Calculations on Pt (space group Fm-3m) (at 12 GPa) with DFT-PBEsol yield a DOS near E_F (about ±0.2 eV) of 1.681 states/eV per atom and an average band velocity magnitude at E_F of 4.560 10⁵ m/s.
Calculations on a sheet of TaSe2 (-2% biaxial strain in its plane) with DFT-r2SCAN yield a DOS near E_F (about ±0.2 eV) of 0.761 states/eV per atom, an E_strain of 13.14 meV/atom and a mean in-plane stress (σ_xx + σ_yy)/2 (negative in compression) of -3.098 N/m.
Calculations on ScHf5 (space group P-62m, No. 189) (under 1 GPa pressure) with DFT-PBE yield a DOS near E_F (about ±0.2 eV) of 0.668 states/eV per atom.
Calculations on GePb3C3Sn (space group Pm, No. 6) (biaxial ε_∥ = +1%, (100) plane) with RPBE yield a DOS near E_F (about ±0.2 eV) of 0.171 states/eV per atom.
With DFT-PBE, we obtain for NiZnSe2 (space group R-3m) (-1.6% biaxial strain in the (0001) plane) a DOS near E_F (about ±0.2 eV) of 0.594 states/eV per atom, an average band velocity magnitude at E_F of 5.104 10⁵ m/s, an E_strain of 3.632 meV/atom and an avg. in-plane stress (+ = tension) of -2.176 GPa.
Calculations on rock-salt TiN (space group Fm-3m) (+1.5% uniaxial strain along [110]) with DFT (LDA) yield a DOS near E_F (about ±0.2 eV) of 0.391 states/eV per atom, an average band velocity magnitude at E_F of 7.439 10⁵ m/s, an E_strain of 3.141 meV/atom and a σ_uniaxial (tensile > 0) of 7.208 GPa.
Calculations on TaPtS2Se2 (space group P-3m1, No. 164) (biaxial ε_∥ = +0.5%, (0001) plane) with PBE+D3(BJ) yield a DOS near E_F (about ±0.2 eV) of 0.344 states/eV per atom, an E_strain of 0.539 meV/atom and an avg. in-plane stress (+ = tension) of 0.929 GPa.
With DFT-PBE, we obtain for Hf2ZrBC2 (space group P3m1) a DOS near E_F (about ±0.2 eV) of 0.243 states/eV per atom.
With DFT-PBEsol, we obtain for Pd2Si (space group Fm-3m) (+0.5% biaxial strain in the (001) plane) a DOS near E_F (about ±0.2 eV) of 0.530 states/eV per atom, an average band velocity magnitude at E_F of 5.935 10⁵ m/s, an E_strain of -1.050 meV/atom and an avg. in-plane stress (+ = tension) of -0.946 GPa.
With DFT-PBEsol, we obtain for CrFeCo4Ge2 (space group R-3m) (-2% biaxial strain in the (0001) plane) (remark: doubtful: the average over energy may be far from the value at the Fermi level itself, and can even change the other way) a DOS near E_F (about ±0.2 eV) of 0.603 states/eV per atom and a near-E_F spin polarization of 14.79 %.
Calculations on PbGe (space group F-43m, No. 216) (under biaxial strain of +2.25% in the (110) plane, other dimensions fixed) with DFT (LDA) yield a DOS near E_F (about ±0.2 eV) of 0.213 states/eV per atom and an average band velocity magnitude at E_F of 7.455 10⁵ m/s.
With DFT (LDA), we obtain for Cd2Au2O5 (space group P-3m1, No. 164) a DOS near E_F (about ±0.2 eV) of 0.578 states/eV per atom.
With DFT-PBE, we obtain for SbAl2P3 (space group P3m1, No. 156) a DOS near E_F (about ±0.2 eV) of 0.275 states/eV per atom.
With DFT-PBEsol, we obtain for CeAgSb2 (space group P4/nmm, No. 129) (remark: doubtful) a DOS near E_F (about ±0.2 eV) of 1.347 states/eV per atom and a near-E_F spin polarization of 78.03 %.
Calculations on SnMgTe2 (space group R-3m, No. 166) with DFT-PBEsol (remark: doubtful) yield a DOS near E_F (about ±0.2 eV) of 0.053 states/eV per atom.
With DFT-PBEsol, we obtain for Li4AgInPb2 (space group R-3m, No. 166) a DOS near E_F (about ±0.2 eV) of 0.324 states/eV per atom.
With DFT-PBEsol, we obtain for TiTaGeSi3 (space group C2) (on the lattice of TiVGeSi3) a DOS near E_F (about ±0.2 eV) of 0.241 states/eV per atom.
Calculations on GeHgSTe (space group P4/mmm, No. 123) with r2SCAN+SOC yield a DOS near E_F (about ±0.2 eV) of 0.239 states/eV per atom.
With DFT-PBE, we obtain for Ba2AlVSe6 (space group P4/mmm, No. 123) a DOS near E_F (about ±0.2 eV) of 0.747 states/eV per atom, a near-E_F spin polarization of 49.49 % and a largest local magnetic moment (spin contribution) of 0.964 Bohr magnetons.
Calculations on alpha-Ti (biaxial ε_∥ = +1.6%, (0001) plane) with LDA (VWN) yield a DOS near E_F (about ±0.2 eV) of 1.107 states/eV per atom.
Calculations on fcc Ir (space group Fm-3m, No. 225) with DFT-PBE yield a DOS near E_F (about ±0.2 eV) of 0.936 states/eV per atom, an average band velocity magnitude at E_F of 7.770 10⁵ m/s, a polycrystalline shear modulus in the Voigt-Reuss-Hill approximation of 222.6 GPa, a Young's modulus (Voigt–Reuss–Hill average) of 551.3 GPa, an elastic constant C11 of 592.6 GPa and an elastic constant C12 of 230.8 GPa. Experiment gives it a shear modulus of 210 GPa (fcc, 298 K, annealed), a Young's modulus of 510 GPa, a C11 of 580 GPa (fcc, 298 K) and a C12 of 242 GPa (single crystal, 300 K).
With DFT-PBEsol, we obtain for LaZn2 (space group Imma, No. 74) a DOS near E_F (about ±0.2 eV) of 0.812 states/eV per atom.
With DFT-PBEsol, we obtain for FePtNi (space group P3m1, No. 156) (biaxial ε_∥ = +1%, (0001) plane) a DOS near E_F (about ±0.2 eV) of 0.873 states/eV per atom, an average band velocity magnitude at E_F of 3.969 10⁵ m/s, a near-E_F spin polarization of -58.77 %, a largest local magnetic moment (spin contribution) of 2.826 Bohr magnetons, an E_strain of 3.182 meV/atom and an avg. in-plane stress (+ = tension) of 4.584 GPa.
Calculations on ErS (space group P63/mmc, No. 194) with DFT-PBEsol yield a DOS near E_F (about ±0.2 eV) of 7.734 states/eV per atom, an average band velocity magnitude at E_F of 0.259 10⁵ m/s, a near-E_F spin polarization of -96.26 % and a largest local magnetic moment (spin contribution) of 2.273 Bohr magnetons.